Computed values

At the DFT (r2SCAN) level, Sr2HgIrO6 [R-3] shows an effective mass of electrons in the (001) plane of 1.1 mₑ and an electron effective mass along c of 1.0 mₑ.
At the r2SCAN+rVV10 level, C$_{10}$H$_{12}$Cl$_4$CoN$_2$ [P$\bar{1}$] shows an electron m* at 12° relative to the a axis of 6.8 mₑ and an electron effective mass at 12° from the normal to the ac plane of 17 mₑ.